{"compound": "ScInAl", "system": "(11-20) film, about 14 Å thick, with Ga for the outermost Al", "method": "HSE06 hybrid DFT", "work function [eV]": 4.21}
{"compound": "Rb2CoI4", "space_group": "P21/m", "system": "neutral I vacancy (site 1 of 3), 28-atom cell", "method": "DFT (PBEsol)", "calculated widest gap near the Fermi level [eV]": 0.291, "calculated gap between filled and empty levels [eV]": 0.000}